DFT results

4H-SiC (space group P63mc), gadolinium on the carbon site, 4H structure, gadolinium relaxes away from the quasi-cubic carbon site, net charge +2, 1 electron unpaired, 1 × 10^20 defects/cm^3, ignoring scattering by free carriers
functional: r2SCAN + T-matrix and Boltzmann transport
remark: this method missed its lab check on dopants that give free carriers; the defect's scattering is probably a little low; leaves out scattering by the defect's spin or reorientation
defect contribution to the mean phonon scattering rate at 2 THz: 9.6 ns⁻¹
defect contribution to the mean phonon scattering rate at 3 THz: 88 ns⁻¹
defect contribution to the mean phonon scattering rate at 4 THz: 270 ns⁻¹
defect contribution to the mean phonon scattering rate at 6 THz: 120 ns⁻¹
defect contribution to the mean phonon scattering rate at 8 THz: 250 ns⁻¹
defect contribution to the mean phonon scattering rate at 12 THz: 250 ns⁻¹

amorphous SiO2 with 4.1 OH/nm², band of the Si-O stretch of OH bonded to Si (mixed with the bend of OH bonded to Si; motion of the slab's own bonds; the higher in wavenumber of 2 such; one mode per cell) at the reacting site after the step O-H* + O-SiMe2(NMe2)* → (O)2SiMe2* + HNMe2 (earlier: SiMe2(NMe2)2 binds at O-H and loses NMe2 as HNMe2), in-plane cell area of 1.5 nm²
functional: GGA-PBEsol
remark: one small patch, and a learned potential made the glass; the product may have lower forms
bond length averaged over the stretching bonds: 1.609 Å

SiO2 on biaxially strained Si0.75Ge0.25(001) (in-plane lattice constant of Si), Si dangling bond (backed by two Si and one Ge, a model of the Pb1 centre) with Sb in place of the Si near the interface, Si0.75Ge0.25 side of interface 1, d = 1.0 Å
functional: HISS
remark: one site in one model; not checked against measurements
passivation reaction energy (negative if exothermic) exchanging atoms with rhombohedral Sb and Si (Fermi level at mid-gap of Si0.75Ge0.25): -0.81 eV

amorphous In-Ga-Zn oxide (In:Ga:Zn = 2:1:3), In atom (bonded to 5 O and 1 H; to 6 O without the defect; 2.25 Å from the defect) at an O vacancy holding one H (charge +1; as H on metal; the missing O was bonded to 2 In and 2 Zn; nearest metals Zn at 2.0 Å, In at 2.3 Å, In at 2.3 Å, Zn at 3.0 Å and Zn at 3.1 Å)
functional: LAK on r2SCAN geometries
remark: such values missed their lab check, which had only other elements; a learned potential made the glass
QCC C_Q for In-115: 261 MHz

bare Ru(0001), band of the antisymmetric Ru-N stretch of N bonded to two C and two Ru (mixed with the skeletal bend at N bonded to two C and two Ru; one mode per cell) at the reacting site after the step NMe2* → MeN=CH2* + H* (earlier: NMe2 is adsorbed alone), 1.0 nm² cell
functional: r2SCAN+rVV10
remark: such values missed their lab check in r2SCAN+rVV10; the product may have lower forms
band position (harmonic approximation): 391 1/cm
harmonic wavenumber after deuteration (H → D): 363 1/cm

Al3Ni (space group Pnma), Fe3C type, c < a < b setting, sheared along [100] on (010) with all other stresses zero
functional: r²SCAN
small-strain shear modulus: 68 GPa

Al3Cu2 (space group P-3m1), C at a vacancy of Cu near Cu on Al's site, replacing one 1a Al atom
functional: GGA-PBEsol
remark: not checked against measurements; may depend on the cell's size
ΔE_f relative to interstitial C adjacent to a vacancy of Al at the Wyckoff 1a site: -1.79 eV

amorphous Ga2O3 (a-Ga2O3), Ga atom (bonded to 5 O; 2.53 Å from the defect) at interstitial H (charge -1; as a hydroxyl; nearest metals Ga at 2.5 Å, Ga at 2.5 Å, Ga at 2.8 Å, Ga at 2.9 Å and Ga at 3.1 Å)
functional: HSE06 on r2SCAN geometries
remark: such values missed their lab check; a learned potential made the glass; metals trap two of the electrons
nuclear quadrupole coupling constant C_Q of ⁷¹Ga: -22.8 MHz

Pd diffusion within the Σ5 symmetric tilt grain boundary with (210) boundary plane and [001] tilt axis in fcc Rh
functional: GGA-PBEsol
remark: the same calculation in r2SCAN missed its lab check
diffusion barrier of the Pd_RhV_Rh pair along [001]: 1.38 eV
diffusion barrier of the Pd_RhV_Rh pair along [1-20]: 1.56 eV
activation energy for migration of the Pd interstitial or interstitialcy along [001]: 1.34 eV
activation energy for migration of the Pd interstitial or interstitialcy along [1-20]: 1.70 eV

bare amorphous Al2O3, surface O atom (bonded to 2 Al, and to Al of the adsorbate; 0.2 Å above the adsorbate-free surface's top heavy atom) beside intact adsorbed AlCl3, coverage 0.90 per nm²
functional: r2SCAN on r2SCAN+rVV10 geometries
remark: one small patch, and a learned potential made the glass; partly dissociated, with a bond stretched by over 18%; a bond of the surface opens
Bader atomic charge q(O) in the electronic ground state: -1.65 e
atoms-in-molecules (AIM) charge on O with the core vacancy present and its charge counted: -0.93 e

p(2×2)-O/Ir(111) (0.25 ML, fcc hollow), O atom (in CO; bonded to C; one of 2 alike) of reacted Cr(CO)6 (split into C4CrO4 (on Ir), CO2 (with O from the slab, with no bond to the surface) and CO (on Ir)), adsorbed at an areal density of 0.98/nm²
functional: r2SCAN ΔSCF on r2SCAN+rVV10 geometries
remark: its lab check passed, but had no case like this; other products may be lower
O 1s core-level binding energy (CLBE, Fermi-level reference, aligned to one measured peak): 531.91 eV

AlMo3 (space group Pm-3n), niobium on the molybdenum site, chemical potentials bounded by the elemental phases or spontaneous vacancy formation, competing compounds not considered
functional: optB86b-vdW on r2SCAN geometries
remark: not checked against measurements
solution energy of Nb under Mo-rich conditions, relative to bulk Nb: -0.15 eV
solution energy of Nb under Al-rich conditions, relative to bulk Nb: -0.45 eV

non-crystalline In-Zn oxide of metal composition In:Zn = 1:3, O atom (bonded to 3 In and 1 Zn; 3.12 Å from the defect) at an O vacancy (charge +2; the missing O was bonded to 2 In and 2 Zn; nearest metals In at 2.4 Å, In at 2.5 Å, Zn at 2.5 Å, Zn at 2.9 Å and Zn at 2.9 Å)
functional: r²SCAN
remark: not checked against measurements; a learned potential made the glass; without the cell's charged background, about 0.2 eV higher per unit of positive charge; with the core hole its sign may differ
initial-state ΔBE(O 1s) vs. the O mean in the defect-free film: -0.23 eV
defect-induced initial-state shift in the O 1s binding energy of the same atom: 0.23 eV

elementary step (CH3)2NNH2* → CH3N(CH2)NH2* + H* on Mo(110) precovered with 2.3 cyclopentadienyl groups per nm², in-plane cell area 1.75 nm²
functional: RPBE//rev-vdW-DF2
remark: any barrier to entering the layer is left out
transition-state energy referenced to the vapor-phase reactant: 1.12 eV

pre-reaction complex of the gas-phase protolysis VCl4 + (CH3)3CNH2 → V((CH3)3CNH)Cl3 + HCl, multiplicity = 2
functional: PBE0-D3(BJ)//ωB97X-D3(BJ)
remark: not checked against measurements
relative enthalpy at 298 K (vs. separated reactants): -71.2 kJ mol⁻¹

(Zn, W) co-doped monoclinic ZrO2 (P21/c) with 6.25% Zn and 6.25% W on the cation sites, fully relaxed, single Zr28Zn2W2O64 SQS
functional: r2SCAN+rVV10
one third of the trace of the static dielectric tensor at fixed strain: 21.2
lowest eigenvalue of the clamped static dielectric tensor: 17.3
intermediate principal low-frequency dielectric constant at constant strain, ionic plus electronic: 22.6
maximum principal value of the clamped static dielectric tensor (constant strain): 23.9